Computed values

[r2SCAN on HSE06 geometries] Si, S-vacancy complex (SSi–VSi), charge -1, spin 1/2, about Cs symmetry, nucleus: Si with 4 Si at 2.36 to 2.40 Å, 4.14 Å from the atom with the most spin, mean of 2 alike (remark: sensitive to the k-mesh): net spin within the atom's Voronoi cell = 0.034 electrons